Compound; Functional; Remark; Result
Cu₃Sn (001) [Pmmn] deposited on WC (101̄0) [P6̄m2]; r2SCAN+rVV10; -; "ideal work of separation (W_sep) 2.47 J/m²; minimum interfacial distance 1.97 angstrom; contact potential difference Φ(Cu₃Sn) − Φ(WC) -0.914 eV"
LaCuO₃ (101̄4) [R3̄c] deposited on BaTiO₃ (010) [Amm2]; r2SCAN+rVV10; this method failed a lab check: work of separation; ideal work of separation (W_sep) 2.65 J/m²
InSe/In2Se3-down vdW heterojunction; r2SCAN+rVV10 with HSE06 band edges; this method failed a lab check: barrier for holes; valence-band offset (In₂Se₃-down minus InSe) 0.970 eV
Nb₃Ge (111) [Pm3̄n] deposited on Cu (111) [Fm3̄m], coincidence cell 4; r2SCAN+rVV10; -; "ideal work of separation (W_sep) 3.19 J/m²; minimum interfacial distance 2.46 angstrom; contact potential difference Φ(Nb₃Ge) − Φ(Cu) -1.21 eV"
Cmcm KCuO2(110) on F-43m GaAs(110); r2SCAN+rVV10; -; "ideal work of separation (W_sep) 0.446 J/m²; minimum interfacial distance 1.95 angstrom; interface dipole Δ -1.73 eV"
GaP (100) [F4̄3m] deposited on SrTiN₂ (001) [P4/nmm]; r2SCAN+rVV10; -; "ideal work of separation (W_sep) 1.39 J/m²; minimum interfacial distance 1.95 angstrom; interface dipole Δ 2.71 eV"
Ru (101̄0) [P6₃/mmc] deposited on NbRu (111) [P4/mmm]; r2SCAN+rVV10; -; "ideal work of separation (W_sep) 5.21 J/m²; minimum interfacial distance 2.47 angstrom; contact potential difference Φ(Ru) − Φ(NbRu) 0.441 eV"
Fm-3m TbTe(100) on Im-3m V(100), fit 3; r2SCAN+rVV10; -; "ideal work of separation (W_sep) 1.83 J/m²; minimum interfacial distance 2.66 angstrom; contact potential difference Φ(TbTe) − Φ(V) -0.846 eV"